LDA on r²SCAN+rVV10 geometries run on slab model of the monoclinic Hf₀.₅Zr₀.₅O₂ (001) surface (P21/c, free-standing, 6 cation layers), Hf and Zr in alternate planes, 2×1 cell, bare, doped with 1 Zn for Hf and 1 O vacancy per 53 Å² cell, dopants in the second cation layer at the face with the lower vacuum level before doping (remark: not checked against measurements) finished: solution energy (taking up wurtzite ZnO and giving off monoclinic HfO2) = 0.848 eV per Zn, change on doping in the vacuum-level step (face with the higher vacuum level before doping minus face with the lower vacuum level before doping) = -0.46 eV
r²SCAN on r²SCAN+rVV10 geometries run on a free-standing (100) film of 6 cation layers cut from β (C2/m) Ga2O3, indexed on a 12.2 × 3.0 × 5.8 Å cell, 2×1 cell, bare, doped with 2 Zn for Ga and 1 O vacancy per 35 Å² cell, dopants in the second cation layer (remark: not checked against measurements) finished: solution energy (taking up wurtzite ZnO and giving off β-Ga2O3) = 0.817 eV per Zn, change on doping in the vacuum-level step (face near the dopants minus far face) = -0.09 eV
one-shot HSE06 on r²SCAN+rVV10 orbitals and geometries run on freestanding MgO thin film with (100) surfaces and 7 cation layers derived from the Fm-3m rocksalt structure, 3×3 cell, bare, doped with 1 Zn for Mg per 79 Å² cell, dopants in the outermost cation layer (remark: not checked against measurements) finished: solution energy (taking up wurtzite ZnO and giving off rock-salt MgO) = 0.021 eV per Zn